First-principles data

Crystal & System & Method & Remark & Result \\
\hline
GaN & complex formed by a vacant gallium site and beryllium incorporated on the gallium sublattice, total spin moment of 3 μB in the -1 charge state and 2 μB in the -2 charge state, with a metastable structure in the -2 charge state & r2SCAN + one-dimensional multiphonon theory with HSE06 coupling & the spin is unsure; from an extrapolated curve; such values missed their lab check badly, and real capture can be far faster & electron trapping cross-section at room temperature, direct multiphonon mechanism, trap charge -1 before capture 5.9e-24 cm² \\
Si & complex formed by oxygen at an interstitial site and gold on a lattice site, spin state with total moment 0 μB for defect charge +1 and 1 μB for defect charge 0 & HSE06 + one-dimensional multiphonon theory & such values missed their lab check badly, and real capture can be far faster & direct multiphonon hole capture cross-section at room temperature, charge state 0 1.7e-15 cm²; direct multiphonon hole capture cross-section at 150 K, charge state 0 5e-16 cm²; direct multiphonon hole capture cross-section at 450 K, charge state 0 3.2e-15 cm²; direct multiphonon rate coefficient for hole capture at room temperature into the defect with initial charge q = 0 2.6e-08 cm³/s; thermal activation energy of σ$_p$ near 300 K, hole capture by the defect in charge state 0 0.05 eV \\
C-type Y$_2$O$_3$ & bismuth incorporated on the yttrium sublattice, 6-fold O-coordinated Y site, mean distance 2.28 Å, total magnetic moment 1 μB for q = +1 and 0 μB for q = 0 & r2SCAN + one-dimensional multiphonon theory with HSE06 coupling & one charge is never the lowest (negative U); the host also self-traps holes; from an extrapolated curve; such values missed their lab check badly, and real capture can be far faster & direct multiphonon hole capture cross-section at room temperature, charge state 0 1e-15 cm² \\
c-BN & vacant nitrogen site, spin state with total moment 1 μB for defect charge 0 and 0 μB for defect charge -1 & HISS + one-dimensional multiphonon theory with HSE06 coupling & a lower electronic state was found; other routes probably dominate; such values missed their lab check badly, and real capture can be far faster & electron trapping cross-section at room temperature, direct multiphonon mechanism, trap charge 0 before capture 2.1e-17 cm² \\